Crystal & Space group & System & Theory & Remark & Result \\
\hline
Si(001)-2×1 surface without adsorbates & - & band of the bend of GeH bonded to three Si (2 modes per cell) at the reacting site after the step AsH3(g) → AsH2* + H* (at neighbouring atoms of two dimers in one row (bare Ge and bare Ge)), 2.4 nm² cell & DFT-PBEsol & the product may have lower forms & intensity-weighted mean harmonic frequency 531 cm⁻¹ \\
quartz (SiO2) & P3221 & P–H defect pair (P_Si–H_i), charge 0, C1 symmetry, local vibrational mode: the 2nd highest of 6, a bend or wag of H across its bond to P & RPBE at r2SCAN's lattice & - & harmonic vibrational wavenumber 1392 cm⁻¹ \\